1. SiH2Cl2 adsorbed on bare In0.5Ga0.5As(110), coverage 0.69 per nm², reacted: split into SiH2Cl (on As) and Cl (on Ga), 1 Si-Cl bond opened: rev-vdW-DF2//r2SCAN+rVV10 (remark: the same calculation in r2SCAN+rVV10 missed its lab check; the alloy is an ordered stand-in; other products may be lower) E_ads for reactive adsorption from the gas phase (negative if exothermic) -1.04 eV
2. Si3N4-capped fcc Ir(100) with a thin, melt-quenched cap, overlayer of 47 atoms/nm², configurational average (n = 2), 118 Å² surface supercell: PBEsol + Boltzmann transport (remark: the same calculation in r2SCAN missed its lab check; a learned potential made the layer) 1 - p (0 for a specular surface) 0.874, dρ/d(1/t) per surface in the thick-film limit 6.41 μΩ cm nm
3. reaction AlCpCl* → Al(Cp)* + Cl* on Al/Ir-terminated IrAl(110): harmonic transition-state theory on RPBE//rev-vdW-DF2 log10 kf(200 °C) in s⁻¹ 6.2, log10 kf(300 °C) in s⁻¹ 7.7, log10 kf(400 °C) in s⁻¹ 8.8, log10 kb (s⁻¹ per site, unit coverages) at 300 °C 8.7
4. am-SiO2 with a surface concentration of 4.1 Si-CH3 moieties per nm², C atom (in a molecule with no bond to the surface; bonded to 2 O and C) of intact adsorbed CF3COOH, at a coverage of 0.69/nm²: r2SCAN ΔSCF on r2SCAN+rVV10 geometries (remark: its lab check passed, but had no case like this; one small patch, and a learned potential made the glass; less sure, as electrons probably drifted into a level that the hole pulls down) C 1s XPS binding energy referred to the vacuum level of the surface before adsorption and calibrated to a single measured peak 294.78 eV
5. the gas-phase reaction SiPhF3 → SiF3 + Ph: a collision-limit estimate on ωB97M-V//PBE0-D3(BJ) (remark: not checked against measurements) log₁₀ of the upper-bound high-pressure-limit rate coefficient in s⁻¹ at 200 °C -32.5, log₁₀ of the upper-bound high-pressure-limit rate coefficient in s⁻¹ at 300 °C -23.5, log₁₀ of the upper-bound high-pressure-limit rate coefficient in s⁻¹ at 400 °C -17.2
6. self-adsorbed W atom on the (310) plane of body-centred cubic W, without surface reconstruction: PBEsol + transition-state theory with r2SCAN vibrations (remark: the same calculation in r2SCAN missed its lab check) log10 of the surface-defect hopping diffusivity in cm²/s at 300 °C, parallel to [001] -21.3, log10 of the surface mass-transport diffusivity δD (cm³/s) at 100 °C along [001] -43.0, log10 of the surface mass-transport diffusivity δD (cm³/s) at 300 °C along [001] -31.5, log10 of the surface mass-transport diffusivity δD (cm³/s) at 400 °C along [001] -28.4
7. hafnium antimonide Hf3Sb [I-4, #82], structure optimized with r2SCAN: r2SCAN + Boltzmann transport with a constant mean free path (remark: not checked against measurements) transverse orbital magnetoresistance ratio averaged over three axes for field times mean free path of 100 T nm 2.5 %, transverse orbital magnetoresistance ratio averaged over three axes for field times mean free path of 1000 T nm 64 %, longitudinal orbital magnetoresistance Δρ/ρ at Bℓ = 100 T nm, averaged over three axes 1.1 %, longitudinal orbital magnetoresistance Δρ/ρ at Bℓ = 1000 T nm, averaged over three axes 21 %
8. Ag (silver) [Fm-3m, #225], under (001)[100] shear, all other stress components relaxed: r2SCAN meta-GGA small-strain shear modulus 41 GPa
9. clean Mo(110), reaction SiH2Cl* → SiH2* + Cl* (further dissociation; following SiH2Cl2 → SiH2Cl* + Cl*; the grafted Si is bonded to three Mo of the surface), 1.12 nm² supercell: transition-state theory on r2SCAN+rVV10 (remark: not checked against measurements) log10 of the rate coefficient for crossing the barrier, in s⁻¹, at 100 °C 9.4, log10 of the rate coefficient for crossing the barrier, in s⁻¹, at 200 °C 10.1, log10 of the rate coefficient for crossing the barrier, in s⁻¹, at 300 °C 10.5, log10 of the rate coefficient for crossing the barrier, in s⁻¹, at 400 °C 10.9
10. m-Hf0.5Zr0.5O2 (space group P21/c) with uncompensated oxygen vacancies at 1.56% of oxygen sites, polar-phase (111) in-plane lattice, ε∥ = -2%, this phase in its lowest-energy epitaxial orientation, single quasirandom Hf16Zr16O63 supercell: r2SCAN meta-GGA (remark: not checked against measurements; the monoclinic phase is strongly distorted) calculated band gap (counting any defect levels) 1.7 eV
11. a single Pd adatom on bare TiN(100): r2SCAN+rVV10 (remark: this method missed its lab check on barriers; the program warned about an electronic state) Ea for hopping along the fast-diffusion direction 0.205 eV
12. β-silicon nitride, lithium interstitial defect, defects of charge +1 at 1×10²⁰ cm⁻³, no scattering by free electrons or holes, mean over crystal directions: r2SCAN + T-matrix and Boltzmann transport (remark: this method missed its lab check on dopants that give free carriers; the defect's scattering is probably a little low; this method makes the pure crystal's conductivity far too high; rough, as an atom is too loosely held to be harmonic) lattice contribution to the thermal conductivity at 200 K 295 W m⁻¹ K⁻¹, lattice contribution to the thermal conductivity at 400 K 120 W m⁻¹ K⁻¹, lattice contribution to the thermal conductivity at 600 K 73.7 W m⁻¹ K⁻¹